First-principles data

| formula | case | theory | remark | result |
|---|---|---|---|---|
| amorphous Ga-Zn oxide (Ga:Zn = 1:2) | Zn atom (bonded to 3 O and 1 H; to 4 O without the defect; 1.70 Å from the defect) at interstitial H (charge -1; as H on metal; nearest metals Zn at 1.7 Å, Zn at 1.7 Å, Zn at 2.6 Å, Ga at 2.7 Å and Zn at 2.7 Å) | HSE06 on r2SCAN geometries | such values missed their lab check; a learned potential made the glass; usually not the lowest form at this charge | quadrupole coupling C_Q of ⁶⁷Zn 19.1 MHz |
| amorphous gallium zinc oxide with an atomic Ga:Zn ratio of 5:1 | Zn atom (bonded to 4 O at 1.91 to 2.11 Å), quenched structure 7, no defects | r2SCAN with semicore states | such values missed their lab check; a learned potential made the glass | quadrupole coupling C_Q of ⁶⁷Zn -27.0 MHz |
| amorphous In-Zn oxide (In:Zn = 1:3) | Zn atom (bonded to 4 O; 3.54 Å from the defect) at an O vacancy holding one H (charge +1; as H on metal; the missing O was bonded to 1 In and 3 Zn; nearest metals Zn at 2.0 Å, Zn at 2.1 Å, In at 2.4 Å, Zn at 2.8 Å and Zn at 3.4 Å) | HSE06 on r2SCAN geometries | such values missed their lab check; a learned potential made the glass | quadrupole coupling C_Q of ⁶⁷Zn 23.2 MHz |
| amorphous In-Zn oxide (In:Zn = 1:2) | Zn atom (bonded to 4 O; 3.99 Å from the defect) at an O vacancy holding two H (charge +2; as one H on metal and a hydroxyl; the missing O was bonded to 2 In and 1 Zn; nearest metals Zn at 1.9 Å, In at 2.0 Å, In at 2.0 Å, In at 3.2 Å and Zn at 3.9 Å) | HSE06 on r2SCAN geometries | such values missed their lab check; a learned potential made the glass | quadrupole coupling C_Q of ⁶⁷Zn 20.8 MHz |
| amorphous In-Ga-Zn oxide (In:Ga:Zn = 5:1:6) | Zn atom (bonded to 5 O at 2.03 to 2.08 Å) (the lower in coupling of 2 such), defect-free, quenched sample 5 | r2SCAN with semicore states | such values missed their lab check; a learned potential made the glass | quadrupole coupling C_Q of ⁶⁷Zn -10.4 MHz |
| amorphous In-Zn oxide (In:Zn = 1:5) | Zn atom (bonded to 4 O; 3.45 Å from the defect) at interstitial H (charge +1; as a hydroxyl; nearest metals Zn at 2.3 Å, Zn at 2.4 Å, Zn at 2.6 Å, Zn at 2.7 Å and Zn at 2.8 Å) | r2SCAN | such values missed their lab check; a learned potential made the glass; includes a lasting rearrangement of the glass | quadrupole coupling C_Q of ⁶⁷Zn 13.6 MHz; field-gradient asymmetry η 0.56 |
| amorphous In-Ga-Zn oxide (In:Ga:Zn = 1:3:6) | Zn atom (bonded to 4 O at 1.91 to 2.07 Å), defect-free, quenched sample 6 | LAK on r2SCAN geometries | such values missed their lab check; a learned potential made the glass | quadrupole coupling C_Q of ⁶⁷Zn 31.0 MHz |
| amorphous gallium zinc oxide with an atomic Ga:Zn ratio of 1:5 | Zn atom (bonded to 4 O; 2.40 Å from the defect) at interstitial H (charge -1; as a hydroxyl; nearest metals Zn at 2.3 Å, Zn at 2.3 Å, Ga at 2.4 Å, Zn at 2.4 Å and Zn at 2.6 Å) | r2SCAN | such values missed their lab check; a learned potential made the glass; it may ionize in a larger cell; metals trap two of the electrons, and in HSE06 such forms are almost never as stable as charge +1 | quadrupole coupling C_Q of ⁶⁷Zn 15.4 MHz; field-gradient asymmetry η 0.71 |
| amorphous gallium zinc oxide with an atomic Ga:Zn ratio of 1:1 | Zn atom (neighbours O at 1.91, 2.00 and 2.05 Å; H at 1.62 Å; nearest metal Zn at 2.82 Å; 1.62 Å from the defect) at an O vacancy holding two H (charge 0; as two H on metals; the missing O was bonded to 2 Ga and 1 Zn; nearest metals Ga at 1.7 Å, Ga at 2.0 Å, Zn at 2.4 Å, Zn at 3.0 Å and Zn at 3.3 Å) | r2SCAN | such values missed their lab check; a learned potential made the glass | quadrupole coupling C_Q of ⁶⁷Zn -17.2 MHz; field-gradient asymmetry η 0.24 |
| amorphous indium zinc oxide with an atomic In:Zn ratio of 2:1 | Zn atom (bonded to 4 O; 3.82 Å from the defect) at an O vacancy holding one H (charge +1; as H on metal; the missing O was bonded to 1 In and 2 Zn; nearest metals Zn at 1.9 Å, In at 1.9 Å, Zn at 2.4 Å, In at 3.4 Å and In at 3.5 Å) | LAK on r2SCAN geometries | such values missed their lab check; a learned potential made the glass | quadrupole coupling C_Q of ⁶⁷Zn -22.6 MHz |
| amorphous In-Ga-Zn oxide (In:Ga:Zn = 5:1:3) | Zn atom (bonded to 4 O; 1.76 Å from the defect) at an O vacancy (charge +2; the missing O was bonded to 2 In and 2 Zn; nearest metals Zn at 1.8 Å, Zn at 2.0 Å, In at 2.4 Å, In at 2.4 Å and Ga at 3.1 Å) | r2SCAN | such values missed their lab check; a learned potential made the glass; includes a lasting rearrangement of the glass | quadrupole coupling C_Q of ⁶⁷Zn -22.8 MHz; field-gradient asymmetry η 0.83 |
| amorphous In-Ga-Zn oxide (In:Ga:Zn = 2:1:3) | Zn atom (bonded to 4 O; to 5 O without the defect; 2.50 Å from the defect) at an O vacancy holding one H (charge -1; as H on metal; the missing O was bonded to 1 Ga and 3 Zn; nearest metals Ga at 1.8 Å, Zn at 1.9 Å, Zn at 2.5 Å, Zn at 2.9 Å and Zn at 3.3 Å) | r2SCAN | such values missed their lab check; a learned potential made the glass; it may ionize in a larger cell; metals trap two of the electrons, and in HSE06 such forms are almost never as stable as charge +1 | quadrupole coupling C_Q of ⁶⁷Zn -16.5 MHz; field-gradient asymmetry η 0.40 |
| amorphous In-Ga-Zn oxide (In:Ga:Zn = 2:3:1) | Zn atom (bonded to 4 O at 1.87 to 2.15 Å), defect-free, quenched sample 8 | LAK on r2SCAN geometries | such values missed their lab check; a learned potential made the glass | quadrupole coupling C_Q of ⁶⁷Zn 34.7 MHz |
| amorphous multicomponent oxide with In, Ga and Zn cations in a mole ratio of 1:1:2 | Zn atom (bonded to 5 O at 2.01 to 2.28 Å), quenched structure 8, no defects | LAK on r2SCAN geometries | such values missed their lab check; a learned potential made the glass | quadrupole coupling C_Q of ⁶⁷Zn 8.4 MHz |
| amorphous In-Zn oxide (In:Zn = 1:1) | Zn atom (bonded to 4 O; 3.46 Å from the defect) at an O vacancy (charge 0; the missing O was bonded to 1 In and 2 Zn; nearest metals Zn at 1.7 Å, In at 1.8 Å, Zn at 2.3 Å, Zn at 3.4 Å and Zn at 3.5 Å) | HSE06 on r2SCAN geometries | such values missed their lab check; a learned potential made the glass; the structure isn't a minimum in HSE06 | quadrupole coupling C_Q of ⁶⁷Zn 33.8 MHz |
| amorphous gallium zinc oxide with an atomic Ga:Zn ratio of 2:1 | Zn atom (bonded to 4 O; to 5 O without the defect; 2.36 Å from the defect) at an O vacancy holding one H (charge +1; as H on metal; the missing O was bonded to 2 Ga and 2 Zn; nearest metals Ga at 2.2 Å, Zn at 2.4 Å, Ga at 2.4 Å, Zn at 2.6 Å and Ga at 3.5 Å) | r2SCAN | such values missed their lab check; a learned potential made the glass | quadrupole coupling C_Q of ⁶⁷Zn -23.2 MHz; field-gradient asymmetry η 0.09 |